Within transition-state theory on optB88-vdW//r2SCAN+rVV10, the reaction O-H* + Cu(hfac)2 → O-Cu(hfac)* + Hhfac (Cu(hfac)2 = bis(hexafluoroacetylacetonato)copper) on amorphous SiO<sub>2</sub> surface with an OH density of 4.1 nm⁻² (2.90 nm² supercell, gas pressure 10 Pa) (remark: not checked against measurements; one patch of a glass that a learned potential made; the slab has a lower form) is found to have an Arrhenius activation energy for product desorption into the gas phase at 250 °C of 0.57 eV and a log10[k<sub>des</sub>(product) (s⁻¹)] at 250 °C of 12.9. Within r2SCAN+rVV10, the reaction Ru(PhEt)(Et-chd) → Ru(PhEt)* + Et-chd (Ru(PhEt)(Et-chd) = (1-ethyl-1,4-cyclohexadiene)(ethylbenzene)ruthenium) on amorphous HfO<sub>2</sub> with no terminating surface groups (in-plane cell area 1.19 nm²) (remark: one patch of a glass that a learned potential made) is found to have a d_Ru-O (new bond, product state) of 2.16 Å.